compound  system  functional  lattice constant a (of a single domain) [Å]  lattice constant c (of a single domain) [Å]
(21$\bar{3}$0)-plane 180° domain wall of wz-Al$_{0.417}$Ga$_{0.583}$N  IDB* inversion domain boundary, kinks every 2½ unit cells, wall step by motion of these kinks, one realization of random disorder on 216 sites  r2SCAN+rVV10  3.144  5.099